HSE12s predicts that a Pt substitutional on Ir in Sr2IrCoSi2 [#115] (1 out of 4) has a density of electronic states g(E) within roughly 0.4 eV on either side of the Fermi level of 0.385 states/eV per atom.

DFT (PBEsol) gives a neutral Sb-site vacancy in CuSbSe [#62] (24-site supercell, all Δμ = 0 relative to the elemental phases) (remark: doubtful) a formation enthalpy of 1.03 eV.

PBEsol+DMFT predicts that Hf substituting for Ti (site 2 of 4) in Ti4CrCN4 [R3m] (1 in 16) has a maximum dynamically screened moment of a d shell in the paramagnetic state of 2.485 μB and an instantaneous d-shell moment (maximum over sites) of 2.807 μB.

PET-OMat-S (machine-learned potential) gives Co4NiCu2 [#166] (remark: without LO-TO splitting) a highest phonon wavenumber at q = 0 (without LO–TO splitting) of 278 cm-1.

hybrid DFT (HSE06) gives the (11-20) surface of Hf4GeC2Bi [P-6m2] (6.7 Å film) a WF of 3.67 eV.

DFT (PBEsol) predicts that a neutral Ge-site vacancy (next to 1 Ge and 3 Si) in SnGe4Si9 [#160] (supercell size: 42 atoms) has a density of electronic states g(E) within roughly 0.4 eV on either side of the Fermi level of 0.163 states/eV per atom.

Stillinger-Weber (force field) predicts that CdHgZn3S5 [#6] has a Voigt–Reuss–Hill shear modulus of 31.85 GPa, a modulus of elasticity (Hill average) of 84.84 GPa, an ω_max(Γ) of the simulation cell of 453.5 cm-1, an alloy formation enthalpy from the R3m parent compounds Hg2Zn3S5 and Cd2Zn3S5 of 0.174 meV per atom, a ν_VRH of 0.332 and a polycrystalline P-wave velocity of 4.978 km/s.

DFT (PBEsol) gives a ScHfIrCu(110) slab [#216] (t_film = 6.8 Å) a density of electronic states g(E) within roughly 0.2 eV on either side of the Fermi level of 0.641 states/eV per atom.